Calculated properties

According to DFT (PBE), Sr$_{2}$SiCO$_{6}$ [R32] (constrained to the Ca$_{2}$SiCO$_{6}$ lattice) has a nearest-neighbor distance averaged over all atoms of 1.617 Å and an average distance from the Sr site to its 6 nearest neighbors of 2.405 Å.
According to PBE+D3(BJ), VSSe [P-6m2] (+2% biaxial strain in the (0001) plane, other dimensions held) has a nearest-neighbor distance averaged over all atoms of 2.432 Å, a smallest first-neighbour distance of sulfur of 2.384 Å and a maximum distance from S to its first-shell neighbors of 2.384 Å.
At the PBE+D3(BJ) level, NbW$_{3}$Se$_{8}$ [Pmm2] (ε$_{biax}$ = -3% in the (010) plane, all other strains zero) shows a nearest-neighbor distance averaged over all atoms of 2.525 Å, a smallest first-neighbour distance of selenium of 2.520 Å and a maximum distance from Se to its first-shell neighbors of 2.556 Å.
At the r2SCAN meta-GGA level, Au2Cu2InSn [I4mm] (+2.25% shear strain between [110] and [001]) shows a nearest-neighbor distance averaged over all atoms of 2.687 Å, a smallest first-neighbour distance of tin of 2.760 Å and a maximum distance from Sn to its first-shell neighbors of 2.972 Å.
At the DFT (PBE) level, W$_{2}$MoSi$_{6}$ [C2/m] (ε$_{biax}$ = -4.5% in the (001) plane, all other strains zero) shows a nearest-neighbor distance averaged over all atoms of 2.521 Å, a smallest first-neighbour distance of molybdenum of 2.525 Å and a maximum distance from Mo to its first-shell neighbors of 2.570 Å.
According to rev-vdW-DF2, SnGe$_{3}$Se$_{3}$Te [Pm] (ε$_{biax}$ = -4.5% in the (001) plane, all other strains zero) has a nearest-neighbor distance averaged over all atoms of 2.648 Å, a smallest first-neighbour distance of selenium of 2.565 Å and a maximum distance from Se to its first-shell neighbors of 2.969 Å.
According to DFT (PBE), a free-standing 2D crystal of ZrSnTe$_{4}$ has a nearest-neighbor distance averaged over all atoms of 2.927 Å, a geometric thickness (center to center of the outermost atoms) of 3.581 Å, a cell parameter a of 3.990 Å, a lattice constant b of 7.269 Å and an average distance from the Te site to its 3 nearest neighbors of 2.961 Å.
According to DFT-LDA, NiCu$_{2}$ [Fm$\bar{3}$m] (constrained to the NiPt$_{2}$ lattice) has a nearest-neighbor distance averaged over all atoms of 2.436 Å and an average distance from the Cu site to its 4 nearest neighbors of 2.436 Å.
At the DFT (PBEsol) level, PbSi$_{3}$CGe$_{3}$ [Pmm2] (ε$_{biax}$ = +2% in the (100) plane, all other strains zero) shows a nearest-neighbor distance averaged over all atoms of 2.248 Å, a smallest first-neighbour distance of carbon of 1.958 Å and a maximum distance from C to its first-shell neighbors of 2.055 Å.
At the rVV10 level, YSnPBr [R3m] (constrained to the LuSnPBr lattice) shows a nearest-neighbor distance averaged over all atoms of 2.835 Å and an average distance from the Y site to its 6 nearest neighbors of 2.855 Å.
According to rev-vdW-DF2, TiTaSeTe3 [P3m1] (on the lattice of WTaSeTe3) has a nearest-neighbor distance averaged over all atoms of 2.705 Å and an average distance from the Ti site to its 6 nearest neighbors of 2.668 Å.
According to r2SCAN meta-GGA, Ga$_{6}$AsSb$_{5}$ [Cm] (+2.25% [001]/[010] shear strain) has a nearest-neighbor distance averaged over all atoms of 2.589 Å, a smallest first-neighbour distance of arsenic of 2.489 Å and a maximum distance from As to its first-shell neighbors of 2.543 Å.
According to DFT (PBE), SiGe [Pmma] (ε$_{biax}$ = +2.4% in the (100) plane, all other strains zero) has a nearest-neighbor distance averaged over all atoms of 2.448 Å, a smallest first-neighbour distance of germanium of 2.481 Å and a maximum distance from Ge to its first-shell neighbors of 2.500 Å.
At the DFT-LDA level, α-Sr$_{3}$P$_{2}$O$_{8}$ (ε$_{biax}$ = +1.6% in the (0001) plane, all other strains zero) shows a nearest-neighbor distance averaged over all atoms of 1.754 Å, a smallest first-neighbour distance of strontium of 2.393 Å and a maximum distance from Sr to its first-shell neighbors of 2.751 Å.
At the DFT (PBEsol) level, HfSi$_{3}$C$_{4}$ [R3m] (constrained to the TiSi$_{3}$C$_{4}$ lattice) shows a nearest-neighbor distance averaged over all atoms of 1.880 Å and an average distance from the Hf site to its 4 nearest neighbors of 2.068 Å.
According to DFT (PBEsol), PbSnO$_{3}$ (lead metastannate) [Pm$\bar{3}$m] (constrained to the PbTiO$_{3}$ lattice) has a nearest-neighbor distance averaged over all atoms of 2.122 Å and an average distance from the Sn site to its 6 nearest neighbors of 1.960 Å.